{"compound": "single Sb adatom on freestanding single-layer h-BN with an N-centred tetravacancy (central N and its three neighbours removed)", "method": "rev-vdW-DF2 on r²SCAN+rVV10 geometries", "remark": "the same calculation in r2SCAN+rVV10 missed its lab check; the top is a crossing of two electronic states", "saddle-point energy for permeation relative to the free atom [eV]": -5.69, "E_TS for penetration vs. adatom on the pristine sheet [eV]": -5.52}
{"compound": "one Ti atom on free-standing monolayer 1T-PtS2 with one S vacancy in the upper face", "method": "RPBE on r²SCAN+rVV10 geometries", "remark": "the same calculation in r2SCAN+rVV10 missed its lab check; the top is a crossing of two electronic states", "saddle-point energy for permeation relative to the free atom [eV]": -3.19}
{"compound": "single Na atom on freestanding 1H-NbS2 monolayer with an S divacancy formed by removing the top and bottom S atoms of one column", "method": "rev-vdW-DF2", "remark": "the same calculation in r2SCAN+rVV10 missed its lab check", "saddle-point energy for permeation relative to the free atom [eV]": 0.21, "transition-state energy for passing through the sheet, relative to bulk Na [eV]": 1.22, "E_TS for penetration vs. adatom on the pristine sheet [eV]": 3.39}
{"compound": "one B atom on free-standing monolayer h-BN with a single N vacancy", "system": "the relaxed defect's two sides differ, and one is called the upper", "method": "rev-vdW-DF2 on r²SCAN+rVV10 geometries", "remark": "r2SCAN+rVV10 missed the one such barrier measured; changing places with one of the sheet's atoms may be far easier; partly strain, at r2SCAN+rVV10's lattice constant", "saddle-point energy for passage through the sheet relative to the isolated atom [eV]": -6.47, "energy relative to an adatom on the pristine sheet (at the transition state for passing through) [eV]": -5.81}